DFT results

DFT (r2SCAN) gives a (100) film of NbFe4B2 (about 8 Å thick (on the ordered crystal's own axes), with Co for the outermost Fe) (remark: doubtful) an E_vac − EF of 4.65 eV. DFT (PBEsol) gives the (110) surface of NbV4Mn5 (space group P4/mmm) (8.1 Å film) (remark: doubtful) a density of electronic states g(E) within roughly 0.2 eV on either side of the Fermi level of 0.844 states/eV per atom, a spin polarization near EF of -9.69 % and a largest local spin magnetic moment μ_spin of 1.356 μ_B. hybrid DFT (HSE06) gives a neutral vacant Se site in GeS3Sc6Se2 (space group C2/m) (36 atoms per supercell, pure elements as reference) (remark: doubtful: it includes the strain energy of another functional's geometry) an energy of formation of 3.89 eV. DFT (r2SCAN) predicts that TiNb4 (space group I4/m) has a density of electronic states g(E) within roughly 0.4 eV on either side of the Fermi level of 1.412 states/eV per atom. DFT (r2SCAN) gives the (11-20) surface of La5NS4 (space group R-3m) (7.9 Å film) a density of electronic states g(E) within roughly 0.2 eV on either side of the Fermi level of 0.634 states/eV per atom. DFT (PBEsol) predicts that a neutral Li interstitial defect in Ba3Fe2O9Ti (space group P-3m1) (periodic cell with 30 atoms) (remark: doubtful: the moment doesn't fit the electron count, so bands are partly filled on this k-mesh) has a total spin magnetic moment of the cell of 14.85 μ_B and a largest local spin magnetic moment μ_spin of 3.105 μ_B. r2SCAN+SOC gives a neutral vacant Au site (site 2 of 7) in Au13Cu3 (space group Amm2) (supercell size: 32 atoms, chemical potential limit: Au-rich) (remark: doubtful: it includes the strain energy of another functional's geometry) an energy of formation of 0.54 eV. MS-PBEl predicts that Mo12Pb3Rh (space group Fm-3) has a theoretical electronic band gap of 0.00 eV. PET-OMat-S (machine-learned potential) predicts that Co3NiSi4Ti4 (space group Pm) has a Hill shear modulus of 92.34 GPa, a modulus of elasticity (Hill average) of 234.6 GPa, a highest Gamma-point phonon wavenumber of the calculated cell of 431.2 cm-1, an alloy formation enthalpy from the Pnma parent compounds TiCoSi and TiNiSi of 3.385 meV atom⁻¹, a ν_VRH of 0.271 and a speed of sound (longitudinal, polycrystalline) of 7.173 km s⁻¹. DFT (r2SCAN) gives substitutional Al on the Mg site in InMgY (space group P31m) (1/9 substitution) a density of electronic states g(E) within roughly 0.4 eV on either side of the Fermi level of 0.373 states/eV per atom. mBEEF predicts that Si substituting for Sb (site 1 of 2) in hexagonal GeSb4Te7 (space group P-3m1) (1 in 16) (remark: doubtful: it includes the strain energy of another functional's geometry) has a ΔE_sub of 1.11 eV. DFT (PBEsol) predicts that Pb substituting for Al in Ti4AlCN2 (space group P63/mmc) (12.5% Pb) has a density of electronic states g(E) within roughly 0.4 eV on either side of the Fermi level of 0.402 states/eV per atom.